Simulation summary

r2SCAN meta-GGA gives SrYCuSeTe2 (Cmcm) an onset of the high-absorption region (α ≥ 10/μm) of 2.546 eV, a reflectivity at 589 nm of 29.17 %, an index of refraction n for 589 nm light of 3.329, an extinction coefficient at 589 nm of 0.246, an index of refraction n for 193 nm light of 2.027 and an extinction coefficient at 193 nm of 2.095.
HSE06 hybrid DFT gives orthorhombic RaAg2SiS4 (#23) an onset of the high-absorption region (α ≥ 10/μm) of 3.830 eV, a reflectivity at 589 nm of 19.25 %, an index of refraction n for 589 nm light of 2.564, an extinction coefficient at 589 nm of 0.000, an index of refraction n for 193 nm light of 2.657 and an extinction coefficient at 193 nm of 1.648.